Simulation summary

We ran MACE-MPA-0 (machine-learned potential) on the (101) surface of Ti₂Ge (titanium germanide) (space group No. 129) (9.7-Å-thick slab) and found that its surface energy γ is 2.19 J/m².
When a vanadium-for-germanium substitution in thortveitite-type scandium pyrogermanate (1/6 substitution) is calculated with GGA-PBEsol, the substitutional energy is -1.67 eV.
We ran AM05 on Cs₂IrClBr₅ (space group No. 107) (remark: doubtful: the smearing may have much effect on the result) and found that its net magnetization is 0.12 μB/atom.
When Pb₂SnSeTe₂ (space group No. 1) is calculated with M06-SX, the calculated maximum gap around the Fermi energy is 0.615 eV and the calculated energy gap between occupied and unoccupied states is 0.615 eV.
We ran SCAN+rVV10 on neutral In_Pd (site 3 of 3) in Ba₂Pd₄InSn₃ intermetallic (space group No. 115) (30 atoms per supercell, pure elements as reference) (remark: doubtful: it includes the strain energy of another functional's geometry) and found that its ΔEf is 0.37 eV.
We ran r²SCAN+rVV10 on the (001) surface of FeRh₂Al₈ intermetallic (space group No. 71) (5.3-Å-thick slab) (remark: not the ground state) and found that its WF is 4.41 eV.
We ran GGA-PBEsol on Sn₄S₂OSe₃Te₂ (space group No. 6) (remark: doubtful: it includes the strain energy of another functional's geometry) and found that its E_mix (ref. Sn₄S₃Se₃Te₂ and Sn₄O₃Se₃Te₂, both Pm) is 15.82 meV/atom.
When the (001) surface of RuSnSe (ruthenium tin selenide) (space group No. 14) (8.8-Å-thick slab) is calculated with r²SCAN, the WF is 4.61 eV.
When neutral Nb_Co in Sr₂CoNbO₆ (strontium cobalt niobium oxide) (space group No. 225) (40 atoms per supercell) is calculated with mBEEF, the total magnetic moment per cell is 10 Bohr magnetons and the largest atomic spin magnetic moment is 2.799 Bohr magnetons.
When an Y₂CrMoCSi₂(010) slab (space group No. 8) (9.3-Å-thick slab) is calculated with r²SCAN+rVV10, the WF is 3.90 eV.
When In₂B₄SbAs₅ (space group No. 8) is calculated with PET-OMAD-S (machine-learned potential), the Γ-point frequency of the computational cell's topmost phonon branch is 676.0 cm^-1.
We ran r²SCAN on P substituting for C in WMo2C3 (space group P-62m) (1 in 18) and found that its density of states within about 0.4 eV of the Fermi energy is 0.186 states/eV per atom.